{"compound": "MoP", "space_group": "P-6m2", "system": "Cr migration by the vacancy mechanism, on Mo's site, paired with a vacancy of Mo", "method": "PBEsol on r²SCAN geometries", "m_Cr, lowest-energy state [Bohr magnetons]": 0}
{"compound": "Ta", "space_group": "P42/mnm", "system": "Cr on Ta's site, the lowest of the inequivalent sites", "method": "optB86b-vdW on r²SCAN geometries", "magnetic moment on the Cr atom [Bohr magnetons]": 0}
{"compound": "niobium (Nb)", "space_group": "Im-3m", "system": "Cr substituting for Nb at the (112) coherent twin boundary, after a lateral shift from the ideal structure", "method": "r2SCAN meta-GGA", "m_Cr at the fault-plane nearest site [Bohr magnetons]": 2.79, "local magnetic moment on Cr in the bulk-like region away from the fault [Bohr magnetons]": 2.71}